Calculations on O_i in orthorhombic CaCs2O4Si (Pca2_1, #29) with r2SCAN yield an O binding energy (one added atom) of -0.44 eV, a lattice volume expansion due to a single oxygen interstitial of 10.4 Å3 and a change in the cell's net magnetic moment due to a single oxygen interstitial of 0.00 μ_B.
Calculations on La4Zn2NbVO12 (P-1) with HSE06 yield a computed direct gap Eg^dir of 2.90 eV and a computed band gap with SOC of 2.82 eV.